DFT results

## Ti2CO in I4_1/amd
r²SCAN results
intrinsic (phonon-limited) resistivity along the easy transport direction at 300 K: 14.38 μΩ cm

## Fe3Pd4 in I4/mmm
GGA-PBEsol results
intrinsic (phonon-limited) resistivity along the easy transport direction at 300 K: 2.70 μΩ cm
mean current spin polarization ⟨P⟩ (e-ph scattering only): 89 %
unsigned mean current spin polarisation with phonon scattering alone: 89 %
maximum current spin polarization in any direction (electron–phonon scattering only): 94 %

## Pr2Au3In5 in Cmc21
r²SCAN results
intrinsic (phonon-limited) resistivity along the easy transport direction at 300 K: 38.28 μΩ cm

## RbIn in R-3m
r²SCAN results
intrinsic (phonon-limited) resistivity along the easy transport direction at 300 K: 64.71 μΩ cm

## Sc2SnP in R-3m
GGA-PBEsol results
intrinsic (phonon-limited) resistivity along the easy transport direction at 300 K: 26.25 μΩ cm
electrical resistivity anisotropy ratio (max/min): 2.29
phonon-limited electrical resistivity at 77 K from the Ziman formula: 6.74 μΩ cm
phonon-limited TCR at 300 K: 0.350 % per K
Drude scattering time τ at 300 K: 11.1 fs
unscreened plasma energy ħω_p calculated with the PBEsol functional: 3.70 eV

## ZrGe2 in Cmcm
GGA-PBEsol results
intrinsic (phonon-limited) resistivity along the easy transport direction at 300 K: 20.49 μΩ cm
electrical resistivity anisotropy ratio (max/min): 3.42
phonon-limited electrical resistivity at 77 K from the Ziman formula: 3.62 μΩ cm
phonon-limited TCR at 300 K: 0.372 % per K
Drude scattering time τ at 300 K: 15.3 fs
unscreened plasma energy ħω_p calculated with the PBEsol functional: 3.40 eV

## alpha2-Ti3Al
GGA-PBEsol results
intrinsic (phonon-limited) resistivity along the easy transport direction at 300 K: 29.59 μΩ cm
electrical resistivity anisotropy ratio (max/min): 3.06
phonon-limited electrical resistivity at 77 K from the Ziman formula: 6.02 μΩ cm
phonon-limited TCR at 300 K: 0.383 % per K
Drude scattering time τ at 300 K: 20.9 fs
unscreened plasma energy ħω_p calculated with the PBEsol functional: 2.09 eV

## Cs3Cd7 in Cmmm
GGA-PBEsol results
intrinsic (phonon-limited) resistivity along the easy transport direction at 300 K: 137.78 μΩ cm
electrical resistivity anisotropy ratio (max/min): 1.46
phonon-limited electrical resistivity at 77 K from the Ziman formula: 39.81 μΩ cm
phonon-limited TCR at 300 K: 0.336 % per K
Drude scattering time τ at 300 K: 4.1 fs
unscreened plasma energy ħω_p calculated with the PBEsol functional: 2.69 eV

## Fe13Co3 in Pm-3m
GGA-PBEsol results
intrinsic (phonon-limited) resistivity along the easy transport direction at 300 K: 8.20 μΩ cm
mean current spin polarization ⟨P⟩ (e-ph scattering only): 48 %
unsigned mean current spin polarisation with phonon scattering alone: 48 %
maximum current spin polarization in any direction (electron–phonon scattering only): 48 %

## ordered Zr0.5Ti0.5Si in Pmn2_1
r²SCAN results
intrinsic (phonon-limited) resistivity along the easy transport direction at 300 K: 22.16 μΩ cm

## La4P3Se in Cmmm
r²SCAN results
intrinsic (phonon-limited) resistivity along the easy transport direction at 300 K: 22.27 μΩ cm

## ScHf6N8 in Fm-3m
GGA-PBEsol results
intrinsic (phonon-limited) resistivity along the easy transport direction at 300 K: 14.24 μΩ cm
electrical resistivity anisotropy ratio (max/min): 1.00
phonon-limited electrical resistivity at 77 K from the Ziman formula: 1.38 μΩ cm
phonon-limited TCR at 300 K: 0.458 % per K
Drude scattering time τ at 300 K: 11.4 fs
unscreened plasma energy ħω_p calculated with the PBEsol functional: 5.49 eV